formula & system & method & remark & result \\
\hline
reaction Al(CH3CH(CH2)CH3)2(CH3O)* → Al(CH3CH(CH2)CH3)2* + CH3O* on Al-terminated D023-ZrAl3(110) & - & rev-vdW-DF2 & this method puts whole depositions too far uphill & ΔE_r (each adsorbed species calculated separately) 0.07 eV \\
Si₂N₂O in the amorphous state & reaction Si-N + HCl → Si-Cl + H-N of one molecule with one Si-N bond, for one 1.72 Å bond between the attacked Si (bound to 1 O, 3 N) and the leaving N (bound to 3 Si, at 87° and 122° to the bond), selected for a low-energy transition state & r2SCAN+rVV10 & this method missed its lab check on reaction energies; a learned potential made the glass; the attacked bond doesn't fully break & net reaction energy E_rxn (reference: molecule in vacuum and empty glass matrix, negative values favorable) 0.11 eV \\